First-principles data

| formula | space group | method | unit-cell edge length a [Å] | lattice constant c [Å] | ρ_calc [g/cc] | mean nearest-neighbor separation [Å] | shortest U nearest-neighbour distance [Å] | maximum first-shell bond length around uranium [Å] |
|---|---|---|---|---|---|---|---|---|
| UBi2O6 | P-3m1 | r²SCAN | 3.901 | 9.486 | 9.989 | 2.203 | 1.989 | 1.989 |